transition state of the gas-phase reaction MoO2Br2 + Si(NH2)(OSiH3)3 → MoO(NHSi(OSiH3)3)(OH)Br2, singlet path; second reactant: a molecular model of an amino group on oxide; surface modeled: silicon oxynitride / ωB97X-D3(BJ) (remark: another of the model's groups binds in the highest saddle, which may lie too low) / imaginary frequency magnitude 1231 cm^-1 / d(Mo–O) of the additional bond between the reactants 2.54 Å / Mayer bond order of the extra molybdenum–oxygen bond connecting the two reactant fragments 0.16 / overall charge on the first reactant's atoms by Hirshfeld (stockholder) partitioning 0.03 e
transition state of the gas-phase oxygen transfer MoCl4 + N2O → MoOCl4 + N2, along the singlet reaction coordinate / ωB97X-D3(BJ) (remark: spin-contaminated) / imaginary frequency magnitude 1394 cm^-1 / d(Mo–N) of the additional bond between the reactants 3.00 Å / Mayer bond order of the extra molybdenum–nitrogen bond connecting the two reactant fragments 0.13 / overall charge on the first reactant's atoms by Hirshfeld (stockholder) partitioning -0.04 e / magnitude of the net spin population on the first reactant's atoms 0.10
transition state for MoO2Br2 + SiCl(OSiH3)3 → MoO2BrCl + SiBr(OSiH3)3 in the gas phase, singlet path; second reactant: a molecular model of a chloride; surface modeled: silica / ωB97X-D3(BJ) / imaginary frequency magnitude 96 cm^-1 / overall charge on the first reactant's atoms by Hirshfeld (stockholder) partitioning 0.03 e
transition state of the gas-phase protolysis RhCp(CO)2 + HCOOH → Rh(HCOO)(CO)2 + CpH, along the singlet reaction coordinate / ωB97X-D3(BJ) / imaginary frequency magnitude 1511 cm^-1 / overall charge on the first reactant's atoms by Hirshfeld (stockholder) partitioning 0.10 e
transition state of the gas-phase silylation Rh(acac)(cod) + SiH4 → Rh(SiH3)(cod) + Hacac, singlet path, step 1 of 2; Hacac: acetylacetone (enol), acac: acetylacetonate, cod: 1,5-cyclooctadiene / ωB97X-D3(BJ) / imaginary frequency magnitude 69 cm^-1 / d(Rh–H) of the additional bond between the reactants 1.79 Å / Mayer bond order of the extra rhodium–hydrogen bond connecting the two reactant fragments 0.30 / overall charge on the first reactant's atoms by Hirshfeld (stockholder) partitioning 0.08 e
the transition state of the gas-phase oxidative addition Ir(acac)(CO) + H2O → IrH(acac)(OH)(CO), singlet path; acac: acetylacetonate / ωB97X-D3(BJ) / imaginary frequency magnitude 1151 cm^-1 / overall charge on the first reactant's atoms by Hirshfeld (stockholder) partitioning 0.07 e
the transition state of the gas-phase abstraction ZnCl2 + CH3 → ZnCl + CH3Cl, doublet path / ωB97X-D3(BJ) / imaginary frequency magnitude 478 cm^-1 / d(Zn–C) of the additional bond between the reactants 4.37 Å / Mayer bond order of the extra zinc–carbon bond connecting the two reactant fragments 0.15 / overall charge on the first reactant's atoms by Hirshfeld (stockholder) partitioning -0.08 e / N_α − N_β on the first reactant fragment 0.61
transition state of the gas-phase abstraction reaction between SiH2(CH3)2 and OH to give SiH2(CH2)(CH3) and H2O, reaction path with spin multiplicity 2 / ωB97X-D3(BJ) / imaginary frequency magnitude 812 cm^-1 / overall charge on the first reactant's atoms by Hirshfeld (stockholder) partitioning 0.07 e / N_α − N_β on the first reactant fragment 0.36
the transition state of the gas-phase protolysis HfCl4 + N2H4 → Hf(NH2NH)Cl3 + HCl, singlet path / ωB97X-D3(BJ) / imaginary frequency magnitude 46 cm^-1 / overall charge on the first reactant's atoms by Hirshfeld (stockholder) partitioning -0.15 e
transition state of the gas-phase protolysis MoCp(CO)2(NO) + CH3OH → Mo(CH3O)(CO)2(NO) + CpH, along the singlet reaction coordinate / ωB97X-D3(BJ) / imaginary frequency magnitude 1071 cm^-1 / overall charge on the first reactant's atoms by Hirshfeld (stockholder) partitioning 0.05 e
saddle point for the gas-phase MoO2F2 + Zn(C2H5)2 → MoO2(C2H5)F + Zn(C2H5)F ligand-exchange reaction, along the singlet reaction coordinate / ωB97X-D3(BJ) / imaginary frequency magnitude 82 cm^-1 / overall charge on the first reactant's atoms by Hirshfeld (stockholder) partitioning -0.02 e
transition state of the gas-phase protolysis Ru(C2H5)Cp(CO)2 + CH3OH → Ru(CH3O)Cp(CO)2 + C2H6, along the singlet reaction coordinate / ωB97X-D3(BJ) / imaginary frequency magnitude 1031 cm^-1 / d(Ru–H) of the additional bond between the reactants 1.86 Å / Mayer bond order of the extra ruthenium–hydrogen bond connecting the two reactant fragments 0.17 / overall charge on the first reactant's atoms by Hirshfeld (stockholder) partitioning 0.20 e
transition state of the gas-phase oxidative addition CoCp(CO) + NH3 → CoH(NH2)Cp(CO), along the singlet reaction coordinate / ωB97X-D3(BJ) / imaginary frequency magnitude 954 cm^-1 / overall charge on the first reactant's atoms by Hirshfeld (stockholder) partitioning 0.10 e
transition state of the gas-phase reaction Hf(CH3O)(MeCp)2(CH3) + Si(OH)(NH2)3 → Hf(OSi(NH2)3)(CH3O)(MeCp)2 + CH4, singlet path; second reactant: a molecular model of a silanol on nitride; surface modeled: silicon nitride / ωB97X-D3(BJ) / imaginary frequency magnitude 554 cm^-1 / d(Hf–H) of the additional bond between the reactants 2.19 Å / Mayer bond order of the extra hafnium–hydrogen bond connecting the two reactant fragments 0.14 / overall charge on the first reactant's atoms by Hirshfeld (stockholder) partitioning 0.02 e
transition state of the gas-phase reaction HfCpCl3 + Si(OH)2(OSiH3)2 → Hf(OSi(OH)(OSiH3)2)CpCl2 + HCl, singlet path; second reactant: a molecular model of a geminal silanol; surface modeled: silica / ωB97X-D3(BJ) / imaginary frequency magnitude 261 cm^-1 / overall charge on the first reactant's atoms by Hirshfeld (stockholder) partitioning 0.15 e
transition state of the gas-phase reaction Si(CH3)3(N(CH3)2) + SiCl(OSiH3)3 → SiCl(CH3)3 + Si(OSiH3)3(N(CH3)2), singlet path; second reactant: a molecular model of a chloride; surface modeled: silica / ωB97X-D3(BJ) / imaginary frequency magnitude 103 cm^-1 / overall charge on the first reactant's atoms by Hirshfeld (stockholder) partitioning 0.23 e